First-principles data

At the HSE06 on r2SCAN geometries level, an In atom (bonded to 5 O; to 6 O without the defect; 2.60 Å from the defect) at an O vacancy (charge +2; the missing O was bonded to 3 In and 1 Zn; nearest metals Zn at 2.0 Å, In at 2.4 Å, In at 2.5 Å, In at 2.6 Å and In at 3.3 Å) in amorphous ternary oxide containing indium and zinc in a mole ratio of 2 to 1 (remark: such values missed their lab check, which had only other elements; a learned potential made the glass) shows a nuclear quadrupole interaction constant C_Q(¹¹⁵In) of 388 MHz. According to HSE06 on r2SCAN geometries, an In atom (bonded to 6 O; 2.56 Å from the defect) at interstitial H (charge +1; as a hydroxyl; nearest metals In at 2.4 Å, Zn at 2.6 Å, In at 2.6 Å, In at 2.9 Å and Ga at 3.0 Å) in a-InGaZnO (In:Ga:Zn = 3:1:1) (remark: such values missed their lab check, which had only other elements; a learned potential made the glass) has a nuclear quadrupole interaction constant C_Q(¹¹⁵In) of 284 MHz. At the DFT-r2SCAN level, an In atom (bonded to 6 O; 2.94 Å from the defect) at interstitial H (charge -1; as H on metal; nearest metals Zn at 1.6 Å, Zn at 1.8 Å, Zn at 2.5 Å, In at 2.9 Å and Zn at 3.3 Å) in amorphous ternary oxide containing indium and zinc in a mole ratio of 1 to 2 (remark: such values missed their lab check, which had only other elements; a learned potential made the glass; usually not the lowest form at this charge) shows a nuclear quadrupole interaction constant C_Q(¹¹⁵In) of 226 MHz and an EFG asymmetry parameter η of 0.25. According to DFT-r2SCAN, an In atom (bonded to 5 O; 2.94 Å from the defect) at an O vacancy (charge 0; the missing O was bonded to 2 In and 2 Zn; nearest metals Zn at 1.7 Å, In at 1.9 Å, In at 2.3 Å, Zn at 2.3 Å and Zn at 2.9 Å) in amorphous ternary oxide containing indium and zinc in a mole ratio of 1 to 5 (remark: such values missed their lab check, which had only other elements; a learned potential made the glass; it may ionize in a larger cell) has a nuclear quadrupole interaction constant C_Q(¹¹⁵In) of 291 MHz and an EFG asymmetry parameter η of 0.70. According to DFT-r2SCAN, an In atom (bonded to 4 O; to 6 O without the defect; 2.04 Å from the defect) at an O vacancy (charge 0; the missing O was bonded to 2 In and 2 Ga; nearest metals Ga at 1.7 Å, Ga at 1.8 Å, In at 2.0 Å, In at 2.4 Å and In at 3.5 Å) in a-InGaZnO (In:Ga:Zn = 3:2:1) (remark: such values missed their lab check, which had only other elements; a learned potential made the glass; includes a lasting rearrangement of the glass; the sign means little, as η is near 1) has a nuclear quadrupole interaction constant C_Q(¹¹⁵In) of -302 MHz and an EFG asymmetry parameter η of 0.93. According to HSE06 on r2SCAN geometries, an In atom (bonded to 6 O at 2.09 to 2.25 Å) (the higher in coupling of 2 such) in amorphous ternary oxide containing indium and gallium in a mole ratio of 3 to 1 (quenched structure 6, no defects) (remark: such values missed their lab check, which had only other elements; a learned potential made the glass) has a nuclear quadrupole interaction constant C_Q(¹¹⁵In) of 154 MHz. According to DFT-r2SCAN, an In atom (bonded to 6 O; 3.89 Å from the defect) at an O vacancy with one H 2.0 Å away (charge -1; as H on metal; the missing O was bonded to 1 In and 3 Zn; the metals nearest to the vacant site are In at 1.6 Å, Zn at 1.9 Å, Zn at 2.1 Å, Zn at 2.6 Å and Zn at 3.3 Å) in amorphous In-Zn oxide (In:Zn = 1:1) (remark: such values missed their lab check, which had only other elements; a learned potential made the glass; it may ionize in a larger cell; metals trap two of the electrons, and in HSE06 such forms are almost never as stable as charge +1) has a nuclear quadrupole interaction constant C_Q(¹¹⁵In) of 89 MHz and an EFG asymmetry parameter η of 0.84. According to HSE06 on r2SCAN geometries, an In atom (bonded to 6 O; to 5 O without the defect; 3.99 Å from the defect) at an O vacancy holding two H (charge 0; as two H on metals; the missing O was bonded to 4 In; nearest metals In at 2.1 Å, In at 2.2 Å, In at 2.5 Å, In at 2.5 Å and Ga at 3.6 Å) in a-InGaZnO (In:Ga:Zn = 3:1:2) (remark: such values missed their lab check, which had only other elements; a learned potential made the glass) has a nuclear quadrupole interaction constant C_Q(¹¹⁵In) of -396 MHz. At the HSE06 on r2SCAN geometries level, an In atom (bonded to 5 O; 3.72 Å from the defect) at an O vacancy (charge 0; the missing O was bonded to 4 In; nearest metals In at 1.8 Å, In at 1.9 Å, In at 1.9 Å, In at 3.6 Å and In at 3.7 Å) in a-InGaZnO (In:Ga:Zn = 5:1:3) (remark: such values missed their lab check, which had only other elements; a learned potential made the glass) shows a nuclear quadrupole interaction constant C_Q(¹¹⁵In) of -319 MHz. According to DFT-r2SCAN, an In atom (bonded to 6 O at 2.12 to 2.30 Å) in amorphous ternary oxide containing indium and zinc in a mole ratio of 5 to 1 (quenched structure 6, no defects) (remark: such values missed their lab check, which had only other elements; a learned potential made the glass) has a nuclear quadrupole interaction constant C_Q(¹¹⁵In) of 122 MHz and an EFG asymmetry parameter η of 0.82. According to HSE06 on r2SCAN geometries, an In atom (bonded to 6 O at 2.11 to 2.27 Å) in amorphous ternary oxide containing indium and gallium in a mole ratio of 2 to 1 (quenched structure 7, no defects) (remark: such values missed their lab check, which had only other elements; a learned potential made the glass) has a nuclear quadrupole interaction constant C_Q(¹¹⁵In) of -146 MHz. At the HSE06 on r2SCAN geometries level, an In atom (bonded to 5 O; 3.34 Å from the defect) at an O vacancy holding one H (charge +1; as H on metal; the missing O was bonded to 3 In and 1 Ga; nearest metals In at 2.5 Å, In at 2.5 Å, In at 2.7 Å, Ga at 2.7 Å and In at 3.0 Å) in amorphous ternary oxide containing indium and gallium in a mole ratio of 1 to 1 (remark: such values missed their lab check, which had only other elements; a learned potential made the glass; includes a lasting rearrangement of the glass) shows a nuclear quadrupole interaction constant C_Q(¹¹⁵In) of 313 MHz. At the DFT-r2SCAN level, an In atom (bonded to 4 O; to 5 O without the defect; 2.43 Å from the defect) at an O vacancy (charge +2; the missing O was bonded to 3 In; nearest metals In at 2.3 Å, In at 2.4 Å, In at 3.3 Å, In at 3.4 Å and In at 4.0 Å) in amorphous In2O3 (a-In2O3) (remark: such values missed their lab check, which had only other elements; a learned potential made the glass; includes a lasting rearrangement of the glass) shows a nuclear quadrupole interaction constant C_Q(¹¹⁵In) of 129 MHz and an EFG asymmetry parameter η of 0.24. At the LAK on r2SCAN geometries level, an In atom (bonded to 6 O; 3.58 Å from the defect) at an O vacancy (charge +2; the missing O was bonded to 3 In and 1 Ga; nearest metals Ga at 2.3 Å, In at 2.6 Å, In at 2.6 Å, In at 2.6 Å and Zn at 2.7 Å) in a-InGaZnO (In:Ga:Zn = 4:1:1) (remark: such values missed their lab check, which had only other elements; a learned potential made the glass) shows a nuclear quadrupole interaction constant C_Q(¹¹⁵In) of 219 MHz. At the DFT-r2SCAN level, an In atom (bonded to 6 O at 2.11 to 2.40 Å) in a-InGaZnO (In:Ga:Zn = 2:3:1) (quenched structure 6, no defects) (remark: such values missed their lab check, which had only other elements; a learned potential made the glass) shows a nuclear quadrupole interaction constant C_Q(¹¹⁵In) of 62 MHz and an EFG asymmetry parameter η of 0.77. According to DFT-r2SCAN, an In atom (bonded to 6 O; 3.32 Å from the defect) at interstitial H (charge +1; as a hydroxyl; nearest metals In at 2.6 Å, Ga at 2.7 Å, In at 2.7 Å, In at 3.3 Å and In at 3.4 Å) in a-InGaZnO (In:Ga:Zn = 10:1:1) (remark: such values missed their lab check, which had only other elements; a learned potential made the glass; includes a lasting rearrangement of the glass; the sign means little, as η is near 1) has a nuclear quadrupole interaction constant C_Q(¹¹⁵In) of -204 MHz and an EFG asymmetry parameter η of 0.97.